First-principles data

* cubic AsLiZn [F-43m], in the unit cell of LiZnP: MACE-MPA-0 (machine-learned potential) polycrystalline shear modulus in the Voigt-Reuss-Hill approximation 37.88 GPa, polycrystalline Young's modulus (Hill) 99.35 GPa, c11 124.8 GPa, c12 69.24 GPa, c44 46.66 GPa, Poisson's ratio νH in the Hill approximation 0.311
* rhombohedral MgP2Ru [R3m], at a pressure of 3 GPa: r2SCAN computed band gap 0.00 eV